First-principles data

When a Ca_Zr center in WC-type ZrTe (1 in 18) is calculated with r2SCAN meta-GGA, the lattice parameter along the a axis is 3.826 Å, the c lattice constant is 3.880 Å, the mean dopant–neighbour distance over the 6 closest atoms is 2.992 Å and the per-atom volume change ΔV/V_0 is 1.349 %.
When a (010) film of IrRh2In3 (about 13 Å thick ({110} on the underlying cubic axes), with Tl for the outermost In) is calculated with HSE06 hybrid DFT, the WF is 4.53 eV.
We ran DFT-LDA on RbAgS3 (space group C2/c) and found that its mean atomic volume is 23.9 Å^3/atom.
When a Cd_In center (site 3 of 3) in In5Al2As7 (space group I-4m2) (1 in 10) is calculated with r2SCAN meta-GGA, the lattice parameter along the a axis is 4.204 Å, the c lattice constant is 42.34 Å, the mean dopant–neighbour distance over the 4 closest atoms is 2.650 Å and the per-atom volume change ΔV/V_0 is -0.068 %.
When a (10-10) slab of MnNi5 (space group P-62m) (14.8 Å film) is calculated with r2SCAN meta-GGA, the mean NN distance is 2.445 Å, the film thickness t from the outermost nuclear positions is 13.68 Å and the minimum nearest-neighbour distance is 2.402 Å.
We ran DFT (PBEsol) on a neutral V_Ag center (site 1 of 2) in Ag2HgBr2I2 (space group P2) (28-atom cell) and found that its average outward displacement of the defect's nearest neighbors is -0.183 Å and its maximum host-atom displacement is 0.251 Å.
When a (101) slab of Rb2TeCl2Br4 (space group I4/m) (18.3 Å film) is calculated with r2SCAN meta-GGA, the mean NN distance is 2.818 Å, the film thickness t from the outermost nuclear positions is 15.79 Å and the minimum nearest-neighbour distance is 2.552 Å.
When Hf4Ti2Al3C3 (space group C2/c) is calculated with PET-OMAD-S (machine-learned potential), the Hill shear modulus is 88.57 GPa, the Hill Young's modulus E_H is 215.6 GPa and the Poisson's ratio (Voigt–Reuss–Hill average) is 0.217.
We ran DFT (PBEsol) on a Rh_V center in B2 VRu (1 in 16) and found that its substitution energy is -0.04 eV.
We ran HSE06 hybrid DFT on a (010) slab of ordered Cd0.2Hg0.2Zn0.6Te (space group Cm) (6.6 Å film) and found that its calculated minimum direct band gap is 2.234 eV.
When a Zn_Ru center in NbRu2Al (space group Fm-3m) (1 in 16) is calculated with HSE06 hybrid DFT, the near-Fermi-level density of states (DOS, window half-width ≈ 0.4 eV) is 0.074 states/eV per atom.
We ran EAM (force field) on a (110) slab of WPd3Cu2 (space group P4/mmm) (3.9 Å film) and found that its surface energy γ is 1.78 J m-2.
We ran AM05 on Pd3Ni7 (space group P-6m2) and found that its near-Fermi-level density of states (DOS, window half-width ≈ 0.4 eV) is 1.636 states/eV per atom, its spin polarization near E_F is -58.64 % and its maximum site-projected spin moment is 0.737 Bohr magnetons.
When a (0001) slab of Mg2RuIn (space group P63/mmc) (8.3 Å film) is calculated with rev-vdW-DF2, the WF is 3.54 eV.
We ran r²SCAN+SOC on a neutral V_Zr center in Zr2C (space group P-3m1) (27-atom cell, C-rich) and found that its defect formation enthalpy ΔH_f is 3.57 eV.
We ran SOGGA on a (11-20) slab of ordered LaPtSb0.5P0.5 (space group P3m1) (8.8 Å film) and found that its conduction band minimum below the vacuum level is 3.65 eV.
When a (101) slab of W5RuIr4 (space group P4/mmm) (10.9 Å film) is calculated with r2SCAN meta-GGA, the WF is 4.54 eV.
When VS2H (space group R3m) is calculated with HSE06+D3(BJ), the calculated band gap is 1.51 eV.
When a (10-10) slab of TiPdIn (space group P63/mmc) (8.0 Å film) is calculated with r²SCAN+D3(BJ), the WF is 4.80 eV.
When a Zn_Ni center in L10 NiPt (space group P4/mmm) (1 in 16) is calculated with DFT (PBEsol), the near-Fermi-level density of states (DOS, window half-width ≈ 0.4 eV) is 1.448 states/eV per atom, the spin polarization near E_F is -31.67 %, the net spin magnetisation per cell is 14.8 Bohr magnetons and the maximum site-projected spin moment is 0.730 Bohr magnetons.
When a (010) slab of Ba3Mg2As4 (space group C2/m) (6.8 Å film) is calculated with HSE06 hybrid DFT, the conduction band minimum below the vacuum level is 2.98 eV.
We ran HSE06 hybrid DFT on a (010) slab of Li2UTe3 (space group C2/m) (6.4 Å film) and found that its maximum site-projected spin moment is 2.300 Bohr magnetons.
We ran GFN1-xTB (tight binding) on TaW3S5Se3 (space group Cm) and found that its near-Fermi-level density of states (DOS, window half-width ≈ 0.4 eV) is 0.381 states/eV per atom.
When RbScHgBr6 (space group P312) is calculated with HSE06 hybrid DFT, the conduction-band effective mass is 0.70 m₀.